First-principles data

compound  theory  remark  result
film of orthorhombic Sr$_{2}$Ta$_{2}$O$_{7}$ (010) on tetragonal CuInS$_{2}$ (110)  r2SCAN+rVV10  -  work of separation 0.870 J/m²; shortest distance across 2.19 Å; interface dipole -1.28 eV
R-3m NaRhO2(0001) on P63mc AlN(0001)A  r2SCAN+rVV10  -  work of separation 1.80 J/m²; shortest distance across 2.02 Å; interface dipole -2.53 eV
film of bct In (101) on monoclinic Pt$_{6}$Si$_{5}$ (001)  r2SCAN+rVV10  -  work of separation 2.25 J/m²; shortest distance across 2.71 Å; contact potential -1.31 eV
I-42m V3S(101) on Fm-3m Rh(111), fit 2  r2SCAN+rVV10  -  work of separation 4.68 J/m²; shortest distance across 2.17 Å; contact potential -1.03 eV
P6/mmm HfB2(11-20) on Pm-3m KZnF3(100), fit 2  r2SCAN+rVV10  this method failed a lab check: work of separation  work of separation 1.91 J/m²
film of trigonal BaMg$_{2}$P$_{2}$ (0001) on GaSe (0001) (P6$_{3}$/mmc)  r2SCAN+rVV10  -  work of separation 0.299 J/m²; shortest distance across 3.18 Å; interface dipole 0.0642 eV
film of monoclinic ZrSe$_{3}$ (101) on trigonal Si$_{3}$N$_{4}$ (10-10), fit 2  r2SCAN+rVV10  -  work of separation 0.768 J/m²; shortest distance across 2.13 Å; interface dipole -0.193 eV
film of orthorhombic perovskite NaMgF$_{3}$ (101) on kesterite-type Cu$_{2}$ZnSnS$_{4}$ (001), fit 3  r2SCAN+rVV10  -  work of separation 0.645 J/m²; shortest distance across 2.12 Å; interface dipole -0.530 eV
Pnma Pt2Ge3(100) on Fm-3m Au(110), fit 2  r2SCAN+rVV10  -  work of separation 2.39 J/m²; shortest distance across 2.50 Å; contact potential -0.334 eV
I-42d MgGeAs2(110) on P4/nmm LaOF(100)  r2SCAN+rVV10  -  work of separation 1.33 J/m²; shortest distance across 1.85 Å; interface dipole 2.51 eV
film of face-centered cubic Al (111) on orthorhombic LaGaO$_{3}$ (110), fit 3  r2SCAN+rVV10  this method failed a lab check: work of separation  work of separation 1.44 J/m²
P-3m1 MgBr2(0001) on C2/c LaNbO4(22-1)  r2SCAN+rVV10  -  work of separation 0.509 J/m²; shortest distance across 1.90 Å; interface dipole 0.564 eV
film of cubic Cu$_{3}$NbSe$_{4}$ (110) on cubic Si (100), fit 3  r2SCAN+rVV10  -  work of separation 1.04 J/m²; shortest distance across 2.22 Å; interface dipole -0.785 eV
Ta (110)/ZrO2-terminated BaZrO$_{3}$ (001) (cubic perovskite structure) stack  r2SCAN+rVV10  this method failed a lab check: a work of adhesion's change between two substrates  work of separation 1.84 J/m²; work of adhesion (at most twice the metal's surface energy) 1.84 J/m²; contact angle 111 degrees
film of rhombohedral Al$_{2}$O$_{3}$ (0001) on rhombohedral MoS$_{2}$ (0001), fit 2  r2SCAN+rVV10  -  work of separation 0.465 J/m²; shortest distance across 2.68 Å; interface dipole 0.384 eV
P21/m HfSe3(001) on P42/nmc ZrO2(100)  r2SCAN+rVV10  -  work of separation 0.575 J/m²; shortest distance across 3.03 Å; interface dipole -0.700 eV